HSE12s+SOC run on SrPtZn (P-6m2), (11-20) surface, 6.5 Å film finished: density of states N(E) averaged over approximately E_F ± 0.2 eV = 0.365 states/eV per atom
HSE06 hybrid DFT run on SrCu2Si2 (I4/mmm), (100) surface, film 6.2 angstroms in thickness (remark: doubtful) finished: density of states N(E) averaged over approximately E_F ± 0.2 eV = 0.341 states/eV per atom
HSE06 hybrid DFT run on TiAu2Zn2 (Cmcm), (110) surface, film 8.2 angstroms in thickness finished: density of states N(E) averaged over approximately E_F ± 0.2 eV = 0.459 states/eV per atom
DFT (PBEsol) run on NiHfAs2, film, in (100) orientation,, thickness: approx. 10 Å, indexing: ordered cell, substitution: P for outermost As finished: density of states N(E) averaged over approximately E_F ± 0.2 eV = 0.752 states/eV per atom
HSE12s run on Zr3Au2Zn4, (001) film, about 14 Å thick ({10-11} on the underlying hexagonal axes), with Hg for the outermost Zn finished: density of states N(E) averaged over approximately E_F ± 0.2 eV = 0.504 states/eV per atom
DFT (PBEsol) run on Y2NiZn (P4/mmm), (110) surface, 7.2 Å film finished: density of states N(E) averaged over approximately E_F ± 0.2 eV = 0.825 states/eV per atom
TM run on half-Heusler HfRuSb, (110) surface, film 13.2 angstroms in thickness finished: density of states N(E) averaged over approximately E_F ± 0.2 eV = 0.957 states/eV per atom
rVV10 run on HfTa2Se6 (C2/m) finished: density of states N(E) averaged over approximately E_F ± 0.2 eV = 0.530 states/eV per atom